Simulation summary

Be$_5$Ti (P6/mmm) by WC+SOC → density of states within about 0.2 eV of the Fermi level 0.326 states/eV per atom
VIr$_2$Rh (P4/mmm), biaxial ε$_∥$ = -2%, (110) plane by BEEF-vdW → density of states within about 0.2 eV of the Fermi level 0.558 states/eV per atom, mean Fermi velocity 4.818 10⁵ m/s, energy relative to the unstrained cell 23.67 meV/atom, mean in-plane stress, positive in tension -13.79 GPa
TiTaAl$_2$ (P2/m) by HISS → density of states within about 0.2 eV of the Fermi level 0.476 states/eV per atom, mean Fermi velocity 3.626 10⁵ m/s
BaPdCuGa (R3m), biaxial ε$_∥$ = -3%, (0001) plane by r2SCAN+SOC → density of states within about 0.2 eV of the Fermi level 0.578 states/eV per atom, mean Fermi velocity 5.504 10⁵ m/s, mean in-plane stress, positive in tension -4.394 GPa
CaTi2Cu3 (P4/mmm) by LDA+SOC → density of states within about 0.2 eV of the Fermi level 1.257 states/eV per atom, largest spin moment on one atom 0.227 μB, largest orbital moment on one atom, in size 0.002 μB
WC-type molybdenum monophosphide, biaxial ε$_∥$ = +1.5%, (11$\bar{2}$0) plane by PBEsol → density of states within about 0.2 eV of the Fermi level 0.392 states/eV per atom, mean Fermi velocity 6.207 10⁵ m/s, energy relative to the unstrained cell 9.394 meV/atom, mean in-plane stress, positive in tension 7.050 GPa
Nb$_4$ZnSiC$_2$ (P$\bar{6}$m2), keeping the Nb$_4$ZnAlC$_2$ lattice by r2SCAN → density of states within about 0.2 eV of the Fermi level 0.535 states/eV per atom
Ta$_2$NbIn (P4/mmm), keeping the Zr$_2$NbIn lattice by r2SCAN → density of states within about 0.2 eV of the Fermi level 0.552 states/eV per atom, Drude plasma energy (mean over directions) 3.564 eV, Drude plasma energy (in the basal plane) 4.014 eV, resistivity times mean free path, ρλ (mean over directions) 17.19 10⁻¹⁶ Ω m², resistivity times mean free path, ρλ (in the basal plane) 13.73 10⁻¹⁶ Ω m²
SrAu2Zn2 (I4/mmm) by WC → density of states within about 0.2 eV of the Fermi level 0.419 states/eV per atom
Cu$_2$ZrAs$_2$ (P$\bar{3}$m1) by SG4 → density of states within about 0.2 eV of the Fermi level 0.169 states/eV per atom
InB$_3$Sb$_2$As$_2$ (Cm) by r2SCAN → density of states within about 0.2 eV of the Fermi level 0.152 states/eV per atom
CuBaF$_3$ (Pm$\bar{3}$m) by MS2 → density of states within about 0.2 eV of the Fermi level 0.208 states/eV per atom
HfScIn (P4/nmm) by LDA → density of states within about 0.2 eV of the Fermi level 0.927 states/eV per atom
Zr$_2$InN (P6$_3$/mmc) by HSE12 → density of states within about 0.2 eV of the Fermi level 0.308 states/eV per atom
Zr$_3$C$_2$ (R$\bar{3}$m) by LDA (VWN) → density of states within about 0.2 eV of the Fermi level 0.433 states/eV per atom
Mo2AlC MAX phase (P63/mmc) by LDA → density of states within about 0.2 eV of the Fermi level 0.479 states/eV per atom